Compound; Symmetry; Method; Result
fergusonite LaNbO4; -; DFT (PBEsol); "shear modulus 53 GPa; Young's modulus 140 GPa"
L12 LuAl3; -; r2SCAN meta-GGA; volume 18.0 Å³ per atom
cubic Nb4RuRh3Ge4; P-43m, no. 215; r2SCAN meta-GGA; net magnetic moment 0.00 μB per atom
tetragonal Nb5Tl2Te2; P4/mmm, no. 123; r²SCAN+rVV10; volume 22.8 Å³ per atom